DFT-r2SCAN gives Ga_Ru in a-Ru$_{72}$B$_{28}$ (mean over sites) (remark: this method missed its lab check; a learned potential made the glass; some hops end in hardly any well; some hops differ from the host atom's; only 2 sites gave a value; sites were chosen for an easy hop of the host's atom) a ΔQ relative to Ru self-diffusion (ΔE$_{m}$ − E$_{b}$, vacancy mechanism, E$_{b}$ > 0 for attraction) of -0.80 eV.
PBEsol ΔSCF on HSE06 geometries predicts that an N atom (bonded to 2 Si at 1.64 to 1.66 Å with an angle of 152°; 0.0 Å from the defect's centre; 3.5 Å into the amorphous Si3N4 from the interface at the N face (000-1) of Al0.25Ga0.75N) at an N dangling bond (backed by two Si) (charge -1; 3.5 Å into the amorphous Si3N4 from the interface at the N face (000-1) of Al0.25Ga0.75N) in a stack of Al$_{0.25}$Ga$_{0.75}$N capped with Si$_{3}$N$_{4}$ on its polar surfaces (remark: atoms' shifts narrowly missed their lab check; one small model of the interface; includes this model's interface dipole) has a ΔBE(N 1s) vs. the interior average of defect-free Al$_{0.25}$Ga$_{0.75}$N of -2.04 eV, an initial-state part of ΔE$_{B}$(N 1s) w.r.t. the mean E$_{B}$ of interior sites in Al$_{0.25}$Ga$_{0.75}$N with the defect absent of -2.42 eV and a N 1s CLS, final-state term (zero at the mean line inside defect-free Al$_{0.25}$Ga$_{0.75}$N) of 0.38 eV.
r2SCAN+rVV10//rev-vdW-DF2 gives the dissociation of adsorbed H$_{2}$ into 2 adsorbed H on Al-terminated Al$_{3}$Ta(110) precovered with Al at 17.2 atoms/nm² (1.4 nm² cell) (remark: the same calculation in rev-vdW-DF2 missed its lab check on clean surfaces' barriers) a reverse barrier height, E$_{b}$,rev, from products at infinite separation on the surface of 1.31 eV, a transition-state energy relative to the gas-phase reactant of 1.15 eV and a transition-state energy relative to that on the clean surface, both referenced to the gas phase of 0.19 eV.
HSE06 on r2SCAN geometries predicts that an O atom (bonded to 1 In, 1 Ga and 1 Zn; 2.89 Å from the defect) at an O vacancy holding two H (charge 0; as two H on metals; the missing O was bonded to 1 In, 1 Ga and 1 Zn; nearest metals Ga at 1.7 Å, Zn at 2.0 Å, In at 2.6 Å, Zn at 3.0 Å and In at 3.6 Å) in amorphous InGaZnO4 of low density (5.24 g/cm³) (remark: such values missed their lab check; a learned potential made the glass; includes a lasting rearrangement of the glass) has a C_Q(¹⁷O) of -4.28 MHz.
DFT-PBEsol predicts that the band of the O-H stretch of hydrogen-bonded OH bonded to Si (the 3rd highest in wavenumber of 3 such; one mode per cell) at the reacting site after the step O-H* + SiMe3(OMe) → O-SiMe2(OMe)* + CH4 on amorphous SiO$_{2}$ surface carrying 4.1 × 10¹⁴ OH/cm² (1.5 nm² cell) (remark: not checked against measurements; one small patch, and a learned potential made the glass; the product may have lower forms) has a surface-normal component of the infrared intensity per cell of 120 km/mol.
optB88-vdW on rev-vdW-DF2 geometries predicts that an ordered monolayer of the carboxylic acid C7H6O2 (R-COOH → RCOO* + ½ H2, R = phenyl) on (111) face of bare palladium (3.81 molecules per nm², 2 per cell) (remark: this kind of calculation missed its lab check; r2SCAN+rVV10's magnetism here may be an artefact; such changes were mostly too negative; noisy by about 0.05 eV) has a work function difference (coated minus uncoated) of -1.39 eV.
DFT-r2SCAN gives a Ga atom (bonded to 4 O; 3.20 Å from the defect) at an O vacancy holding one H (charge +1; as H on metal; the missing O was bonded to 1 In, 1 Ga and 1 Zn; nearest metals Zn at 1.9 Å, In at 2.2 Å, In at 3.0 Å, Zn at 3.1 Å and Zn at 3.1 Å) in amorphous In-Ga-Zn oxide (In:Ga:Zn = 2:1:3) (remark: such values missed their lab check; a learned potential made the glass; includes a lasting rearrangement of the glass) a ⁷¹Ga QCC (C_Q) of 13.8 MHz and a η$_{Q}$ of 0.58.
r2SCAN ΔSCF on r2SCAN+rVV10 geometries predicts that a Cl atom (in CH3AlCl; bonded to Al, and to Si of the surface) of reacted AlMe2Cl (split into CH3AlCl (on Si) and CH3 (on Si)) on bare Si(111), with adatoms and rest atoms (2×2) (coverage 0.65 per nm²) (remark: not checked against measurements; the real surface's full reconstruction is left out; other products may be lower) has a core-level Cl 2p3/2 binding-energy shift relative to Cl bonded to Al in gaseous AlMe2Cl of -0.64 eV, an initial-state part of the Cl 2p3/2 shift (relative to Cl bonded to Al in gaseous AlMe2Cl) of 1.92 eV and a final-state (screening) part of the Cl 2p3/2 shift (relative to Cl bonded to Al in gaseous AlMe2Cl) of -2.56 eV.